Calculated properties

## PbTa5C3Ge3 (No. 156)
r2SCAN meta-GGA results
volume: 18 Å³/atom